Computed values

formation of the SiBr2⁺/H⁻ ion pair in electron collisions with free SiHBr2 molecules; PBE0-D3(BJ)//ωB97X-D3(BJ) (remark: not checked against measurements); thermochemical reaction threshold ΔE(0 K): 10.60 eV
bare β-Si3N4 (0001) surface, surface N atom (bonded to N and 2 Si; 0.1 Å below the adsorbate-free surface's top heavy atom) beside reacted O3 (split into O (on Si) and O2 (on N and Si)), at a coverage of 0.67/nm²; r²SCAN on r²SCAN+rVV10 geometries (remark: the surface is metastable, as it has a lower form; other products may be lower; less sure, as electrons probably drifted into a level that the hole pulls down); net Bader charge of the core-ionized nitrogen atom, core-hole charge included: -1.02 e
fluorinated α-Al2O3(0001), with 5.1 terminal F and 5.1 bridging F per nm², recoil ejection of AlF from the surface, kick along the outward normal to the group AlF as a whole, which has 2 Al-O and 1 Al-F bonds to the surface and whose Al lies 1.61 Å below the highest atom, 1.37 nm² cell at 0 K; r²SCAN; average Bader charge on the bonded O neighbours prior to recoil: -1.63 e
Cl-passivated Si(110), reaction GeH4(g) + Cl* → H* + GeH3Cl(g) (exchange with a surface group; the two bonds swap partners) at a surface Si atom, 1.25 nm² surface cell; transition-state theory on rev-vdW-DF2//r²SCAN+rVV10 (remark: not checked against measurements; includes the strain of a crowded layer); log10 of the reaction rate per free site in s⁻¹ from the gas at 1 Torr and 400 °C: -13.6; log10 of the reaction rate per free site in s⁻¹ from the gas at 1 Torr and 600 °C: -9.9; log10 of the reaction rate per free site in s⁻¹ from the gas at 1 Torr and 800 °C: -7.5; log10 of the reaction rate per free site in s⁻¹ from the gas at 1 Torr and 1000 °C: -5.8
(110)-oriented Rh2Si surface in Pnma, no. 62, outer planes as cut: Rh/Si/Si/Rh at depths of 0.0/0.2/0.4/0.6 Å, axes: 5.5 × 3.9 × 7.4 Å; r²SCAN+rVV10//rev-vdW-DF2 (remark: not checked against measurements); specific surface energy (at mid-range chemical potentials): 2.57 J/m²
columbium, substitutional manganese; GGA-PBEsol (remark: this method missed its lab check); principal value of the isotropic elastic dipole tensor, P (positive = expansive): -8.4 eV
gas-phase reaction InF3(NH2Me) → InF3 + MeNH2; a collision-limit estimate on CCSD(T)//PBE0-D3(BJ) (remark: not checked against measurements); upper bound on log10(k∞/s⁻¹) at 200 °C: 0.3; upper bound on log10(k∞/s⁻¹) at 300 °C: 3.3; upper bound on log10(k∞/s⁻¹) at 400 °C: 5.4
a-InGaZnO (In:Ga:Zn = 1:4:1), In atom (bonded to 6 O; 3.88 Å from the defect) at interstitial H (charge -1; as H on metal; nearest metals Ga at 1.6 Å, Ga at 2.2 Å, Ga at 3.2 Å, Ga at 3.3 Å and In at 3.4 Å); r²SCAN (remark: not checked against measurements; a learned potential made the glass; usually not the lowest form at this charge; includes a lasting rearrangement of the glass; without the cell's charged background, about 0.2 eV higher per unit of positive charge; with the core hole its sign may differ); initial-state In 1s binding energy relative to the average for indium in the defect-free film: -0.10 eV; initial-state ΔBE(In 1s) vs. the same atom without the defect: -0.01 eV
indium gallium zinc oxide in P2/m, no. 10, complex of a zinc-site vacancy and an aluminum-for-gallium substitution, Ga and Zn ordered in rows, charge -1, spin 1/2, about C1 symmetry, nucleus: Ga with 4 O at 1.83 to 1.89 Å, 2.39 Å from the atom with the most spin; HSE (remark: this charge is never the stable one; the isotropic part lacks core polarization); A_iso(⁶⁹Ga): -55.4 MHz; Ga-69 dipolar hyperfine constant A_dip (A∥ = A_iso + 2A_dip): 1.07 MHz
polar orthorhombic (Pca21) Hf0.5Zr0.5O2 with Sc on 12.5% of the cation sites and compensating vacancies on 3.12% of the O sites, (001) film at 0% biaxial strain, one quasi-random Hf14Zr14Sc4O62 cell; r²SCAN+rVV10; average volume per cation: 33.44 Å3; average anion off-centring along the polar direction, relative to the fluorite sites: 0.221 angstrom; mean biaxial stress (tension positive): 0.0 GPa
gas-phase reaction GeHEt3 → GeEt3 + H; a collision-limit estimate on CCSD(T)//PBE0-D3(BJ) (remark: not checked against measurements); upper bound on log10(k∞/s⁻¹) at 200 °C: -22.9; upper bound on log10(k∞/s⁻¹) at 300 °C: -15.9; upper bound on log10(k∞/s⁻¹) at 400 °C: -11.1
amorphous SiO2 surface with 1.4 free OH/nm², etch step (*O)3Si(OH) + HF(g) → (*O)2SiF(OH) + *OH (HF breaking the Si-O back bond, with a neighbouring group of the surface as the proton's relay), initial coordination shell of the reacting Si: 4 O at 1.62, 1.64, 1.64 and 1.66 Å, scissile bond 1.64 Å, supercell area 1.45 nm²; r²SCAN+rVV10 (remark: one patch of a glass that a learned potential made; one site of one small amorphous model; other bonds change too; the product has a lower form; the surface is metastable, as it has a lower form; charges from the smooth valence density); total Bader charge of the gas-derived atoms in the adsorbed product state: -0.20 e
gaseous SiF(OH)3, name: fluorotrihydroxysilane; binary-encounter-Bethe (BEB) theory on Hartree-Fock orbitals with an ωB97M-V threshold (remark: not checked against measurements); peak electron-impact TICS: 8.08 Å²; E(σ_max) for electron-impact ionization: 102 eV
non-crystalline In-Ga oxide of metal composition In:Ga = 3:1, In atom (bonded to 5 O; to 6 O without the defect; 2.40 Å from the defect) at an O vacancy (charge +2; the missing O was bonded to 3 In; nearest metals In at 2.3 Å, In at 2.4 Å, In at 2.5 Å, In at 2.8 Å and Ga at 3.7 Å); r²SCAN (remark: not checked against measurements; a learned potential made the glass; without the cell's charged background, about 0.2 eV higher per unit of positive charge; with the core hole its sign may differ); initial-state In 1s binding energy relative to the average for indium in the defect-free film: 0.43 eV; initial-state ΔBE(In 1s) vs. the same atom without the defect: 0.37 eV
C54 TiSi2 in Fddd, with a the shortest axis and c the longest; PBEsol + Boltzmann transport (remark: the same calculation in r2SCAN missed its lab check); phonon-limited electrical resistivity along a at 373 K: 13.2 uOhm cm; phonon-limited electrical resistivity along b at 373 K: 14.7 uOhm cm; ρph along the c axis at 373 K: 15.0 uOhm cm; average electrical resistivity over crystal directions at 373 K, phonon scattering only: 14.2 uOhm cm
yttrium- and titanium-doped Pca2_1 HfO2 with the two dopants on 6.25% and 3.12% of the cation sites respectively and 1.56% of the O sites vacant for charge compensation, cell and ions relaxed to zero stress, single Hf29Y2TiO63 SQS cell; GGA-PBEsol (remark: not checked against measurements); mean electronic dielectric constant: 5.12
a-InGaZnO (In:Ga:Zn = 1:3:2), O atom (bonded to 1 In, 1 Ga and 2 Zn; 3.64 Å from the defect) at interstitial H (charge -1; as H on metal; nearest metals Zn at 1.6 Å, Ga at 1.8 Å, Zn at 2.8 Å, Zn at 2.9 Å and Ga at 2.9 Å); r²SCAN (remark: not checked against measurements; a learned potential made the glass; usually not the lowest form at this charge; without the cell's charged background, about 0.2 eV higher per unit of positive charge; with the core hole its sign may differ); initial-state O 1s binding energy relative to the average for oxygen in the defect-free film: 0.02 eV; initial-state ΔBE(O 1s) vs. the same atom without the defect: 0.16 eV
Ru (0001), bare, reaction [C6H17N2Si]* + HfCp(NMe2)3 → NMe2* + [C6H17N2Si]Hf(C5H5)(NMe2)2* (HfCp(NMe2)3 = (cyclopentadienyl)tris(dimethylamido)hafnium) at a full inhibitor layer of bis(dimethylamino)dimethylsilane (bound by SiMe2(NMe2)2 → SiC6H17N2* + ½ H2; 1.9 per nm²), 1.57 nm² supercell; optB88-vdW//r²SCAN+rVV10 (remark: not checked against measurements; a structure isn't fully relaxed; from a constrained structure, not a true saddle); energy of the transition state with respect to the separated reactants: 2.51 eV; activation barrier from the adsorbed state: 3.46 eV
an O vacancy holding one H in amorphous Ga-Zn oxide (Ga:Zn = 1:2), charge +1, with H bonded to Ga at 1.71 Å, Ga at 1.74 Å, and 2.56 Å from the nearest O; r²SCAN (remark: a learned potential made the glass; this method's wavenumbers just missed their lab check); top harmonic frequency among the H vibrations: 1557 cm-1; Bader charge on H: -0.47 e
the reaction Sc(CH3)Cp2* → ScCp2* + CH3* on Al/Sc-terminated Al3Sc(111); optB88-vdW//rev-vdW-DF2 (remark: this method puts whole depositions too far uphill); reaction energy E_rxn, non-interacting separate adsorbates: -0.18 eV
m-zirconium(IV) oxide, carbon-for-oxygen substitution, charge +2, spin 1, on the O site with 3 Zr at a mean 2.09 Å, about C1 symmetry, nucleus: Zr with 6 O at 2.03 to 2.19 Å and 1 C at 2.40 Å, 2.4 Å from the atom with the most spin; HSE (remark: this charge is never the stable one; the ground state is unsure; the isotropic part is numerically unsure by about 3 MHz; the isotropic part lacks core polarization); a_iso(⁹¹Zr): 7.74 MHz
Mo(110)-(2×1) with 0.5 ML of O in threefold hollow sites, Mo atom (bonded to 5 Cl) of intact adsorbed MoCl5, at a coverage of 0.89/nm²; r²SCAN on r²SCAN+rVV10 geometries (remark: partly dissociated, with a bond stretched by over 18%; at best metastable, as a reacted form is lower); Bader effective charge of molybdenum in the ground state: 1.79 e; net Bader charge of the core-ionized molybdenum atom, core-hole charge included: 1.46 e; local spin magnetic moment on Mo in the ground state: 1.62 μB; local spin moment of Mo in the presence of the core hole: 2.43 μB; change in adsorbate Bader electron population from the ground state to the core-hole state (overestimates electron transfer): 1.14
polar orthorhombic (Pca21) ZrO2 with Y on 6.25% of the cation sites and Nb on 6.25% of the cation sites, stress-free, one quasi-random Zr28Y2Nb2O64 cell; HSE (remark: not checked against measurements); calculated band-gap energy (counting any defect levels): 4.79 eV
boron nitride in F-43m, no. 216, complex of a hydrogen interstitial defect and a carbon-for-nitrogen substitution, charge 0, atom: B with 1 C at 1.56 Å and 3 N at 1.56 to 1.57 Å, 1.6 Å from the defect; r²SCAN; ground-state partial charge on boron from Bader analysis: 2.12 e; change in B Bader charge relative to the perfect crystal: -0.07 e